Calculated properties

crystal, space group, system, theory, result
SrHfMo2P6, Pma2, +0.5% biaxial strain in the (001) plane, DFT-PBEsol, longest distance from Sr to its first shell of neighbours 3.302 Å; strain normal to the (001) plane -0.276 %
orthorhombic HgAg₂Sr, "Cmcm, orthorhombic", -, DFT-PBE, longest distance from Sr to its first shell of neighbours 4.179 Å